Calculated properties

[a collision-limit estimate on ωB97M-V//PBE0-D3(BJ)] gas-phase reaction TiCl3(NC4H8) → TiCl3 + NC4H8, NC4H8: pyrrolidino (remark: not checked against measurements; unsure, as CCSD(T) disagrees): upper limit of log10 k∞ (k∞ in s⁻¹) at 200 °C = -11.7, upper limit of log10 k∞ (k∞ in s⁻¹) at 300 °C = -6.3, upper limit of log10 k∞ (k∞ in s⁻¹) at 400 °C = -2.5